With r2SCAN, we obtain for LiCrO2 [Fd-3m] a net spin moment of 0.00 Bohr magnetons per atom.

Calculations on Si2H5Cl2 [P1] with r2SCAN+D4 yield a calculated band gap of 4.56 eV.

With r2SCAN, we obtain for RaHfO3 [Pm-3m] a calculated min. direct gap of 4.24 eV.

With r2SCAN, we obtain for PuNi4Cd [F-43m] (element: H) a mean hydrogen binding energy in the H-filled host of 0.10 eV.

Calculations on Tl2HSBr [P2_1/m] with r2SCAN+rVV10 yield a calculated band gap of 2.00 eV.

With r2SCAN, we obtain for Sc2ZnGa [I4/mmm] a mass density of 5.05 g/cm³, a ΔE vs. competing phases of 6 meV/atom, a cohesion energy of 3.64 eV atom⁻¹ and a DOS(EF) of 0.69 per eV per atom.

Calculations on SrCaSb [I4/mmm] with r2SCAN yield a formation enthalpy of -1.12 eV atom⁻¹.

With r2SCAN+U, we obtain for Al3CrO6 [R32] a mass density of 4.32 g/cm³ and a ΔE vs. competing phases of 8 meV/atom.

Calculations on RuReBr6 [P-31m] with r2SCAN+rVV10 yield a net spin moment of 0.00 Bohr magnetons per atom.

With r2SCAN, we obtain for hexagonal La2O3 an isochoric thermal pressure coefficient γV at 300 K from r²SCAN of 4.52 MPa/K.

With r2SCAN, we obtain for CaMg3(CO3)4 [R32] a formation enthalpy of -2.26 eV atom⁻¹. In experiments on it, the formation enthalpy is -4529.6 kJ/mol (huntite, 298.15 K).

Calculations on Ti4TaP5 [P-6m2] with r2SCAN yield an incompressibility of 156 GPa.

Calculations on LaMgIrSi2 [P4/nmm] with PBE yield a formation enthalpy of -0.76 eV atom⁻¹.

Calculations on NaTaWO6 [R3] with DD-r2SCANH with spin-orbit coupling yield a smallest vertical gap relative to the band gap Eg, both from DD-r2SCANH of 0.03 eV.

Calculations on LaFeGe3 [I4mm] with r2SCAN yield a maximum magnetic moment on an individual atom of 1.69 Bohr magnetons, a saturation magnetization of 0.14 T, an unsigned degree of spin polarisation at EF of 7 % and an E(lowest non-FM order) − E(FM) of 49 meV per magnetic atom.

Calculations on Ti2Ta3C4F [P3m1] with r2SCAN+rVV10 yield a net spin moment of 0.00 Bohr magnetons per atom.

With r2SCAN+rVV10, we obtain for LaBeSiSb [P4/nmm] a formation enthalpy of -0.58 eV atom⁻¹.

Calculations on CaFe2O4 [Cmcm] with r2SCAN+U yield a formation enthalpy of -2.17 eV atom⁻¹. When CaFe2O4 (Pnma) is measured, the formation enthalpy is -363.37 kcal/mol (298 K).

Calculations on KBrF4 [P4/mmm] with PBE0 yield a net spin moment of 0.00 Bohr magnetons per atom.

Calculations on Fe4Co5Ge3 [I-4m2] with r2SCAN yield a formation enthalpy of -0.18 eV atom⁻¹.

Calculations on MgCuP [P6_3/mmc] with r2SCAN yield a formation enthalpy of -0.46 eV atom⁻¹.

Calculations on RhSbSe [Pca21] with HSE06 yield a calculated min. direct gap of 1.46 eV.

Calculations on Ba2BeF6 [P-3m1] with HSE06 yield a formation enthalpy of -3.70 eV atom⁻¹.

With HSE06, we obtain for Sn2P2S6 [Cc] a calculated band gap of 2.75 eV.